Relaxed structures from a DFT study of the gas-phase oxidative addition Ru(CO)4 + H2S → RuH(SH)(CO)4

They can include metastable forms and fragments. Learned potentials proposed many of the starting structures.

A free molecule (4 C, 2 H, 4 O, 1 Ru and 1 S atoms, singlet), relaxed in ωB97X-D3(BJ):
12
pbc="F F F"
Ru 0.052 0.03 -0.122
C 0.837 -1.76 -0.054
O 1.331 -2.773 0.055
C -0.391 1.883 0.319
O -0.6 2.949 0.641
C -1.825 -0.567 -0.477
O -2.89 -0.907 -0.663
C 0.56 0.387 -1.938
O 0.895 0.61 -3.003
H 1.548 0.493 0.288
S -0.359 -0.349 2.242
H 0.844 0.004 2.713

The reactants' complex (4 C, 2 H, 4 O, 1 Ru and 1 S atoms, singlet), relaxed in ωB97X-D3(BJ):
12
pbc="F F F"
Ru -0.145 -0.199 0.17
C 0.58 -0.521 1.916
O 0.97 -0.807 2.955
C 1.469 -0.898 -0.643
O 2.424 -1.279 -1.137
C -1.194 -1.512 -0.753
O -1.809 -2.358 -1.223
C -1.763 0.528 0.975
O -2.707 0.964 1.44
S 0.224 1.965 -0.876
H 1.491 2.345 -0.638
H 0.46 1.773 -2.185
